DFT results

Crystal	Space group	System	Functional	Isotropic ¹³C hyperfine coupling a [MHz]	Axial ¹³C hyperfine coupling b (A∥ = a + 2b) [MHz]	Net spin on the atom (in its Voronoi cell) [electrons]
4H-CSi	-	vacancy–Mg defect pair (V_C–Mg_Si), 4H polytype, charge -1, spin 1/2, on the hexagonal site of C and the quasi-cubic site of Si, about Cs symmetry, nucleus: C with 4 Si at 1.87 to 1.90 Å, 4.88 Å from the atom with the most spin, mean of 2 alike	PBEsol on HSE06 geometries	18.3	2.54	0.029
C	Fd-3m	B on C's site next to a vacancy of C, charge -1, spin 1, about C3v symmetry, nucleus: C with 4 C at 1.50 to 1.55 Å, 1.5 Å from the atom with the most spin, mean of 6 alike	PBEsol on HSE06 geometries	-4.91	1.11	0.009